Compound  Space group  Method  Magnetization M [μ_B/atom]
Na-Tl compound NaTl3  Pm-3m  DFT (r2SCAN)  0.00